Computed values

Task: estimate the DFT-r2SCAN result for a Σ13(510) Cu grain boundary with C at interstitial site 2.
Answer: per-defect segregation energy -0.77 eV, excess volume per unit grain boundary area 0.404 angstrom and grain boundary specific resistivity 0.403 fΩ m²

Q: What does r2SCAN (our DFT code, on a learned potential's structure, mesh ang: 32) give for a Σ5(310) CSL boundary in Mo decorated with S at interstice no. 1?
A: The per-defect segregation energy is -2.78 eV and the boundary energy γ is -0.97 J m-2.

Task: estimate the r2SCAN (VASP, on a learned potential's structure, cutoff ev: 450, mesh ang: 32, semicore: True) result for the Ru grain boundary on (10-12) with interstitial hole 1 occupied by S.
Answer: per-defect segregation energy -1.36 eV and boundary energy γ -0.25 J m-2

Task: estimate the HSE06 (our DFT code, on a learned potential's structure, mesh ang: 32) result for a Σ27(115) grain boundary in Ir, second form, with H for its tight atom.
Answer: per-defect segregation energy -0.49 eV and boundary energy γ 1.69 J m-2

Q: What does DFT-r2SCAN give for a Σ13(134) Rh grain boundary with F at interstitial site 2?
A: The per-defect segregation energy is -2.46 eV, the boundary energy γ is 0.54 J m-2, the excess volume per unit grain boundary area is 0.555 angstrom and the grain boundary specific resistivity is 0.437 fΩ m².

Q: What does r2SCAN (our DFT code, on a learned potential's structure, grain ang: 15, mesh ang: 48, relaxed ang: 10) give for the O-decorated Σ11(113) boundary in Ir (interstitial position 1)?
A: The per-defect segregation energy is -1.70 eV and the boundary energy γ is -1.58 J m-2.

Task: estimate the DFT-r2SCAN result for the N-decorated Σ3(111) boundary in Co (interstitial position 1, 2× supercell).
Answer: per-defect segregation energy -0.22 eV, boundary energy γ -0.17 J m-2 and excess volume per unit grain boundary area 0.338 angstrom

Q: What does r2SCAN (VASP, on a learned potential's structure, mesh ang: 48) give for a Σ17(530) grain boundary in Cu with O in hole 1?
A: The per-defect segregation energy is -1.23 eV.

Task: estimate the LDA (VASP, mesh ang: 32) result for a Σ27(115) grain boundary in Co with O at interstitial site 1.
Answer: per-defect segregation energy -0.36 eV and boundary energy γ 0.84 J m-2

Task: estimate the r2SCAN (our DFT code, on a learned potential's structure, mesh ang: 20) result for a Σ19(331) grain boundary in Rh with S in hole 1.
Answer: per-defect segregation energy -1.42 eV and boundary energy γ -0.16 J m-2

Task: estimate the DFT-r2SCAN result for a Σ5(310) CSL boundary in Mo decorated with O at interstice no. 1.
Answer: per-defect segregation energy -1.89 eV, boundary energy γ -0.0900 J m-2, excess volume per unit grain boundary area 0.450 angstrom and grain boundary specific resistivity 1.307 fΩ m²

Task: estimate the DFT-r2SCAN result for the Cu Σ17(223) GB (configuration 2) with S substituting for Cu at the loose site.
Answer: per-defect segregation energy -0.45 eV, boundary energy γ 0.64 J m-2, excess volume per unit grain boundary area 0.870 angstrom and grain boundary specific resistivity 0.556 fΩ m²

Q: What does LDA (VASP, on a learned potential's structure, mesh ang: 32) give for Ir Σ11(113) GB + Si_i (site 1) + H_Ir (tight site)?
A: The per-defect segregation energy is -0.61 eV and the boundary energy γ is -0.99 J m-2.

Task: estimate the r2SCAN (our DFT code, on a learned potential's structure, mesh ang: 24) result for a Σ5(310) CSL boundary in W decorated with C at interstice no. 1.
Answer: per-defect segregation energy -2.72 eV and boundary energy γ -0.35 J m-2

Q: What does PET-MAD (a learned potential, grain ang: 18, relaxed ang: 12) give for a Σ13(510) W grain boundary with P at interstitial site 3?
A: The per-defect segregation energy is -2.05 eV, the boundary energy γ is 0.92 J m-2 and the excess volume per unit grain boundary area is 0.757 angstrom.

Q: What does DFT-r2SCAN give for a Σ19(116) grain boundary in W, second form, with H for its roomy atom?
A: The per-defect segregation energy is 1.28 eV, the boundary energy γ is 3.71 J m-2, the excess volume per unit grain boundary area is 0.483 angstrom and the grain boundary specific resistivity is 1.653 fΩ m².